{"formula": "GaB4As3PSb", "sg": "P1, No. 1", "case": "-1.6% uniaxial strain along [100]", "xc": "r²SCAN", "longest B–X distance (X = first-shell neighbor) [Å]": 2.280, "mean transverse strain ε_trans [%]": 0.379}